SnGe₂SeTe₂ (Cm, No. 8) was studied in LDA (remark: doubtful: it includes the strain energy of another functional's geometry), where its ΔE_f equals -0.2 eV atom⁻¹.
Within optB88-vdW, Ca2Al7Ga (C222) (remark: doubtful: it includes the strain energy of another functional's geometry) is found to have a ΔE_f of -0.3 eV atom⁻¹.